At the r2SCAN+rVV10 level, the reaction Se-Se + HBr → Se-Br + H-Se of one molecule with one Se-Se bond in GeSe2 glass (at one 2.41 Å bond picked for a low transition state, with the attacked Se bonded to 1 Ge and 1 Se, and the leaving Se to 1 Ge and 1 Se at an angle of 86° to the bond, with the molecule beside it, before it reacts) (remark: a learned potential made the glass) shows a distance between the attacked and leaving Se atoms of 2.42 Å, an interatomic distance from the attacked Se center to the Br of the reacting molecule of 3.83 Å, a Br(molecule)–H(transferred) distance of 1.49 Å and a distance between the leaving Se and the transferred H of 2.18 Å.